First-principles data

We ran HSE06 on r2SCAN geometries on a Ga atom (neighbours O at 1.80, 1.86 and 1.88 Å; H at 1.65 Å; nearest metal Zn at 2.99 Å; 1.65 Å from the defect) at an O vacancy holding one H (charge +1; as H on metal; the missing O was bonded to 2 Ga and 1 Zn; nearest metals Ga at 1.7 Å, Ga at 1.8 Å, Zn at 3.4 Å, Ga at 3.9 Å and In at 3.9 Å) in InGaZnO₄ in a low-density amorphous state at 5.24 g/cm³ (remark: such values missed their lab check; a learned potential made the glass) and found that its NQCC C_Q for Ga-71 is 14.6 MHz and its asymmetry parameter η of the electric field gradient tensor is 0.74.

When a Ga atom (bonded to 5 O; to 6 O without the defect; 2.58 Å from the defect) at an O vacancy (charge +2; the missing O was bonded to 4 Ga; nearest metals Ga at 1.9 Å, Ga at 2.1 Å, Ga at 2.4 Å, Ga at 2.6 Å and Ga at 3.1 Å) in non-crystalline Ga₂O₃ is calculated with r²SCAN (remark: such values missed their lab check; a learned potential made the glass), the NQCC C_Q for Ga-71 is 16.9 MHz and the asymmetry parameter η of the electric field gradient tensor is 0.24.

We ran HSE06 on r2SCAN geometries on a Ga atom (bonded to 4 O; 2.70 Å from the defect) at an O vacancy (charge +2; the missing O was bonded to 1 In and 2 Ga; nearest metals In at 2.2 Å, Ga at 2.7 Å, Ga at 2.8 Å, In at 3.3 Å and Ga at 3.5 Å) in amorphous indium gallium zinc oxide with an atomic ratio of In:Ga:Zn = 1:4:1 (remark: such values missed their lab check; a learned potential made the glass) and found that its NQCC C_Q for Ga-71 is -23.5 MHz.

When a Ga atom (bonded to 4 O; 3.62 Å from the defect) at an O vacancy (charge +2; the missing O was bonded to 1 Ga and 2 Zn; nearest metals Zn at 2.4 Å, Zn at 2.6 Å, Ga at 2.8 Å, Ga at 3.4 Å and Ga at 3.4 Å) in amorphous In-Ga-Zn oxide (In:Ga:Zn = 1:3:2) is calculated with r²SCAN (remark: such values missed their lab check; a learned potential made the glass), the NQCC C_Q for Ga-71 is -15.3 MHz and the asymmetry parameter η of the electric field gradient tensor is 0.09.

We ran LAK on r2SCAN geometries on a Ga atom (bonded to 4 O; 3.69 Å from the defect) at an O vacancy holding one H (charge -1; as H on metal; the missing O was bonded to 2 In and 1 Ga; nearest metals In at 1.8 Å, In at 2.1 Å, Ga at 2.1 Å, In at 3.7 Å and Ga at 3.7 Å) in amorphous In-Ga oxide (In:Ga = 1:1) (remark: such values missed their lab check; a learned potential made the glass; metals trap two of the electrons, and in HSE06 such forms are almost never as stable as charge +1; the sign means little, as η is near 1) and found that its NQCC C_Q for Ga-71 is -4.4 MHz.